Computed values

crystal; symmetry; system; theory; remark; result
HfZrCu6; Pmm2; Au substituting for Cu (site 3 of 4), 1 in 24; optB88-vdW; -; DOS near E_F (about ±0.4 eV) 0.477 states/eV per atom
ZrNbCN; Pmm2; neutral Zr vacancy (next to 2 C and 4 N), 32-atom cell; MS1; -; DOS near E_F (about ±0.4 eV) 0.313 states/eV per atom
fcc Au; -; -; optPBE-vdW; -; DOS near E_F (about ±0.4 eV) 0.303 states/eV per atom
Sc2ZnAl3; R-3m; -; PBEsol; -; DOS near E_F (about ±0.4 eV) 0.682 states/eV per atom
Mg6ZnAl; P-6m2; neutral Al vacancy, 48-atom cell; r²SCAN; doubtful; DOS near E_F (about ±0.4 eV) 0.324 states/eV per atom
ordered Cs2MgPbAs1.5P0.5; Fmm2; -; HSE06; -; DOS near E_F (about ±0.4 eV) 0.166 states/eV per atom
Zr5CoSb3; P63/mcm; Ta-for-Zr substitution (17-fold site), 1 in 20; HSE12s; -; DOS near E_F (about ±0.4 eV) 0.515 states/eV per atom
CaTaNbRu3; I4/mmm; -; r²SCAN+SOC; -; "DOS near E_F (about ±0.4 eV) 0.557 states/eV per atom; ΔE_mix vs. P4/mmm CaNb2Ru3 and P4/mmm CaTa2Ru3 1.308 meV per atom"
HfSnZnN; Cmcm; -; r²SCAN; -; "DOS near E_F (about ±0.4 eV) 0.249 states/eV per atom; Voigt–Reuss–Hill shear modulus 18.92 GPa; isotropic Young's modulus in the Voigt–Reuss–Hill (VRH) scheme 50.32 GPa; ν_H 0.330; polycrystalline longitudinal elastic wave velocity v_l 2.986 km s⁻¹; polycrystalline shear wave velocity 1.506 km s⁻¹"
Co3AlCu3; Cm; -; PBEsol; -; "DOS near E_F (about ±0.4 eV) 0.716 states/eV per atom; near-E_F spin polarization -50.56 %; largest local magnetic moment (spin contribution) 1.705 μ_B"
Co2AlSi2; P-3m1; As-for-Co substitution, 5.56% As; HSE12s; -; DOS near E_F (about ±0.4 eV) 0.141 states/eV per atom
MgNbGa2; P4/mmm; Zn substituting for Mg, 1 in 8; r²SCAN; -; DOS near E_F (about ±0.4 eV) 0.476 states/eV per atom
TiCoSi; P31m; W-for-Si substitution (next to 6 Co and 3 Ti), 1 in 9; PBEsol; -; DOS near E_F (about ±0.4 eV) 0.815 states/eV per atom
ZrTaCoNi3; R3m; -; BEEF-vdW; doubtful: the average over energy may be far from the value at the Fermi level itself, and can even change the other way; DOS near E_F (about ±0.4 eV) 1.230 states/eV per atom
Ca5Zn2Sb; Fmmm; neutral Sb vacancy, 32-atom cell; r²SCAN; -; DOS near E_F (about ±0.4 eV) 0.823 states/eV per atom
PtNi6Ge; P-6m2; neutral H interstitial, 24-atom cell; r²SCAN; -; "DOS near E_F (about ±0.4 eV) 1.086 states/eV per atom; near-E_F spin polarization -45.51 %; largest local magnetic moment (spin contribution) 0.472 μ_B"